Simulation summary

When trigonal LuCuTe2 (space group P3m1) (compare: mixture) is calculated with PBE against the same mixture, the PBE decomposition energy Ed (compound minus competing-phase mixture) is 36 meV atom⁻¹.
We ran r2SCANh on tetragonal SrPdSi3 (space group I4mm) and found that its mean atomic volume is 18.5 Å³/atom.